First-principles data

At the HSE06 level, MnNiO4Si [Pnma, #62] shows a computed direct band gap of 4.28 eV, a volumetric mass density of 4.46 g/cc and a signed distance to the hull of all other phases (positive above) of -18 meV atom⁻¹. At the r2SCAN+rVV10 level, Bi2Ca4O9 [P-3c1, #165] shows an elongation of the equilibrium crystal habit of 1, an equilibrium crystal shape (ECS) flatness of 1.2, a largest {hkl} Wulff area fraction of 27 %, a ⟨γ⟩_Wulff of 1.23 J/m2, an energy of formation for a particle 5 nanometres in size of -2.172 eV per atom and a particle sphericity from the Wulff construction of 0.95. According to G0W0 with spin-orbit coupling, NaNb3O8 [Ibam] has a computed band-gap energy of 3.88 eV. According to r2SCAN, IrO4Sr [C2/c, #15] has a net magnetic moment μ of 0.00 μB/atom.